At the r²SCAN level, Zn$_8$Pt$_4$Ca in I4/mmm, No. 139 shows a DOS at the Fermi level (SOC included) of 0.34 per eV per atom and a cohesive energy E$_c$ including the spin-orbit interaction of 3.18 eV/atom.
At the r²SCAN level, ZnRh$_2$Sc in P4/mmm, No. 123 shows a nearest-neighbour Rh–Zn distance of 2.67 Å and a nearest-neighbour Sc–Rh distance of 2.67 Å.
At the r²SCAN level, Zn$_2$AuLa$_3$ in P4/mmm, No. 123 shows a La 5d projected DOS at the Fermi level (states/eV per La atom) of 1.17, a La 4f projected DOS at the Fermi level (states/eV per La atom) of 0.12, an Au 5d projected DOS at the Fermi level (states/eV per Au atom) of 0.068 and a Zn 3d projected DOS at the Fermi level (states/eV per Zn atom) of 0.018.
According to r2SCAN+rVV10, Cu2ZnGeTe3S in Cm has an α$_s$ (opaque sample) of 67 %, a daylight transmittance of a 10 nm film of 54 %, a bandwidth of hyperbolic dispersion of 0.00 eV and an absorptive part ε$_2$ of the interband dielectric function averaged from 800 to 2500 nm of 6.1.